First-principles data

Formula & Symmetry & Theory & Result \\
\hline
NbZn3Al3 & R-3m & r2SCAN meta-GGA & mean Bader charge (Nb) 0.18 e; mean Bader charge (Zn) -0.31 e; mean Bader charge (Al) 0.25 e \\
Y$_{2}$Pd$_{2}$In$_{3}$ & C2/m & r2SCAN meta-GGA & absorption of a small sphere in water (400 to 700 nm) 20 μm²/μm³; absorption of a small sphere in water (700 to 1350 nm) 5.9 μm²/μm³ \\
MgInAs & R$\bar{3}$m & r2SCAN+rVV10 & permittivity at 633 nm (ε1) 16; permittivity at 633 nm (ε2) 21 \\
trigonal CsNO$_{3}$ & - & r2SCAN shifted to the HSE06 gap & onset of direct absorption at 1 per μm 5.59 eV; theoretical onset above band gap 0.10 eV; onset of direct absorption at 10 per μm 6.88 eV; direct absorption at 589 nm 0.00 per μm; efficiency of an ideal solar cell 0.5 μm thick by direct absorption 0.0 % \\
RhPtBi$_{2}$ & P$\bar{3}$m1 & r2SCAN meta-GGA & reflectance (450 nm) 53 %; reflectance (550 nm) 61 %; reflectance (633 nm) 67 %; reflectance (650 nm) 68 % \\
TaCoNiIr & Pmmm & r2SCAN meta-GGA & elastic constant (C44) 175 GPa; elastic constant (C55) 185 GPa; elastic constant (C66) 188 GPa \\
Zr$_{2}$Fe$_{7}$ & C2/m & r2SCAN meta-GGA & site moments (Zr) -0.58 μB \\
ordered Ta$_{1.5}$Nb$_{1.5}$Rh & R32 & r2SCAN meta-GGA & absorption of a small sphere in water (400 to 700 nm) 9.2 μm²/μm³; absorption of a small sphere in water (700 to 1350 nm) 2.8 μm²/μm³ \\